DFT results

reaction HI* → H* + I* on Ru(0001) precovered with 1.3 dmpd per nm², 1.59 nm² cell, dmpd: 2,4-dimethylpentadienyl by harmonic transition-state theory on rev-vdW-DF2 (remark: this method missed its lab check on clean surfaces' barriers; any barrier to entering the layer is left out; the saddle is mainly another motion than the bond's breaking) => log10 of the unblocked reaction probability per gas-surface encounter at 300 °C (no blocking by the layer) 0.0
reaction HI* → H* + I* on Rh(111) precovered with 1.9 (Cp) per nm², A = 1.57 nm² by harmonic transition-state theory on optB88-vdW//rev-vdW-DF2 (remark: the same calculation in rev-vdW-DF2 missed its lab check on clean surfaces' barriers; any barrier to entering the layer is left out; the saddle is mainly another motion than the bond's breaking) => log10 of the unblocked reaction probability per gas-surface encounter at 300 °C (no blocking by the layer) 0.0
N2H4* decomposition to NH2NH* + H* over Ir(111) in the presence of coadsorbed ethylcyclopentadienyl (EtCp) at 1.2 nm⁻², A = 1.61 nm² by harmonic transition-state theory on RPBE//rev-vdW-DF2 (remark: any barrier to entering the layer is left out) => log10 of the unblocked reaction probability per gas-surface encounter at 300 °C (no blocking by the layer) -6.5
surface reaction HCOOH(ads) → HCO(ads) + OH(ads) on PF3-covered Mo(110) (3.6 PF3 per nm²), A = 1.12 nm² by harmonic transition-state theory on rev-vdW-DF2 (remark: this method missed its lab check on clean surfaces' barriers; any barrier to entering the layer is left out) => log10 of the unblocked reaction probability per gas-surface encounter at 300 °C (no blocking by the layer) 0.0
SiH4* → SiH3* + H* on Co/Si-terminated CoSi(100) with 2.6 acac per nm², 1.56 nm² cell, acac: acetylacetonate by harmonic transition-state theory on RPBE//rev-vdW-DF2 (remark: the barrier may be too high, as the path starts above the reactants' lowest state; any barrier to entering the layer is left out) => log10 of the unblocked reaction probability per gas-surface encounter at 300 °C (no blocking by the layer) -5.6
the reaction AlH3(N(CH3)3)* → AlH3* + N(CH3)3* on Al/Sc-terminated Al3Sc(111) precovered with 3.4 N(CH3)2 per nm², 1.16 nm² cell by harmonic transition-state theory on RPBE//rev-vdW-DF2 (remark: the layer rearranges into a higher form than its reference, and a lower one may exist; only an estimate, as no saddle converged; may be too fast, as any rise to the separated fragments isn't counted) => log10 of the unblocked reaction probability per gas-surface encounter at 300 °C (no blocking by the layer) -15.6
surface reaction SiH3Cl* → SiH2Cl* + H* on the silicon-terminated (111) face of C54-phase TiSi2 at an initial N(CH3)2 coverage of 3.7 per nm², A = 1.36 nm² by harmonic transition-state theory on r2SCAN+rVV10//rev-vdW-DF2 (remark: the same calculation in rev-vdW-DF2 missed its lab check on clean surfaces' barriers; any barrier to entering the layer is left out; no saddle, as the path falls straight to the products) => log10 of the unblocked reaction probability per gas-surface encounter at 300 °C (no blocking by the layer) -2.2